Task: estimate the rev-vdW-DF2 result for *ScI3 + *AlCl2 → *AlCl2I + *ScI2 on the mixed Al/Sc-terminated Al3Sc(111) surface (remark: the barrier may be too low, as DFT didn't follow the whole path).
Answer: TS Sc···I distance (bond cleavage) 3.66 Å, I-Al bond length in the transition state (forming bond) 2.76 Å, imaginary frequency of the transition state (magnitude, rigid slab) 30 cm-1, net Bader charge on the adsorbate in the activated complex -0.82 e and ZPE difference between transition state and initial state -0.01 eV